Simulation summary

[Co(C$_3$H$_4$N$_2$)(H$_2$O)$_5$]²⁺ dissolved in water, octahedral, quartet, ligand bound by 1 ring N, protonated at ring N; ligand, in any protonation state: imidazole / ωB97M-V/SMD//B3LYP-D4 with no outer waters / Wiberg bond index (WBI) for Co–N(ligand ring): 0.24 / Co–OH₂ bond order (Wiberg): 0.15